{"formula": "MnTi2Te6 (manganese titanium telluride)", "sg": "P-3m1, no. 164", "xc": "r2SCAN+rVV10", "partial DOS of Mn 3d states at E_F per eV and Mn atom": 0.33, "partial DOS of Ti 3d states at E_F per eV and Ti atom": 1.03, "partial DOS of Te 5s states at E_F per eV and Te atom": 0.010, "partial DOS of Te 5p states at E_F per eV and Te atom": 0.31}